Formula, Space group, System, Functional, Result
Mg7InCu2Ga2, "I2_12_12_1, no. 24", long dopant–dopant distance, r2SCAN+rVV10, DOS within ~0.4 eV of EF 0.348 states/eV per atom
HfZrSe3, "R-3, no. 148", -, DFT-LDA, DOS within ~0.4 eV of EF 0.498 states/eV per atom
Zr2Pd9Ag, P4/mmm, "Ni substituting for Pd (site 3 of 4), 1 in 18", r2SCAN meta-GGA, DOS within ~0.4 eV of EF 0.587 states/eV per atom
Pt2Se3, "C2/m, no. 12", -, rev-vdW-DF2, DOS within ~0.4 eV of EF 0.304 states/eV per atom
MgLaZn2In, "I-4m2, no. 119", "Pb(In) defect, substituted fraction x = 1/5", r2SCAN+SOC, DOS within ~0.4 eV of EF 0.458 states/eV per atom
Ba2Al, "P-62m, no. 189", -, HSE06 hybrid DFT, DOS within ~0.4 eV of EF 0.963 states/eV per atom; stiffness matrix element C11 10.90 GPa; stiffness matrix element C12 28.89 GPa; stiffness matrix element C13 10.42 GPa; stiffness matrix element C33 30.39 GPa; stiffness matrix element C44 12.99 GPa
Zr2WPdSi4, "Pm, no. 6", -, LAK, DOS within ~0.4 eV of EF 0.332 states/eV per atom
Sc2CoAl3, "P6_3/mmc, no. 194", "neutral Al(Co) defect, 36 atoms per supercell", r2SCAN meta-GGA, DOS within ~0.4 eV of EF 0.645 states/eV per atom
Hf3MnN, "Cmcm, no. 63", "neutral V(Mn) defect, 30 atoms per supercell", r2SCAN meta-GGA, DOS within ~0.4 eV of EF 0.751 states/eV per atom
TaNb3Mo4, "Pmmm, no. 47", "neutral Mo(Nb) defect (site 1 of 2), 32 atoms per supercell", HSE06 hybrid DFT, DOS within ~0.4 eV of EF 0.564 states/eV per atom
Sr2Ni4MgZn5, Cmmm, -, r2SCAN meta-GGA, DOS within ~0.4 eV of EF 0.484 states/eV per atom; GH 37.61 GPa; VRH-averaged elastic modulus E 97.68 GPa; ΔH_mix relative to SrNi2Zn3 (P6/mmm) and SrNi2Mg3 (P6/mmm) -1.793 meV per atom; Poisson's ratio (Hill) 0.299; polycrystalline longitudinal elastic wave velocity vl 4.593 km s⁻¹
Ca3AuIn3Ge2, "P-62m, no. 189", -, MS2, DOS within ~0.4 eV of EF 0.232 states/eV per atom
Ni3AuC, "Pm-3m, no. 221", "Ga(Au) defect, substituted fraction x = 1/8", DFT (PBEsol), DOS within ~0.4 eV of EF 0.816 states/eV per atom; largest single-site spin moment (m_max) 0.000 μ_B
NiCo2O4, "I4_1/amd, no. 141", "Al(Ni) defect, substituted fraction x = 1/4", DFT (PBEsol), DOS within ~0.4 eV of EF 0.531 states/eV per atom; spin polarisation in the vicinity of the Fermi level -53.16 %; total magnetization of the cell 5 μ_B; largest single-site spin moment (m_max) 1.203 μ_B
Si6C5Ge, Pm, "N substituting for C (site 3 of 5), 1 in 10", DFT (PBEsol), DOS within ~0.4 eV of EF 0.126 states/eV per atom
Mg2Pd3Pb, "C2/m, no. 12", -, r2SCAN meta-GGA, "DOS within ~0.4 eV of EF 0.353 states/eV per atom; GH 30.19 GPa; VRH-averaged elastic modulus E 82.75 GPa; Poisson's ratio (Hill) 0.370; polycrystalline longitudinal elastic wave velocity vl 3.965 km s⁻¹; speed of sound (shear waves, polycrystal) 1.799 km s⁻¹"